DFT results

Calculations on MgIrZn2O6 in R3 with DFT (PBEsol) yield a formation enthalpy of -1.4 eV atom⁻¹.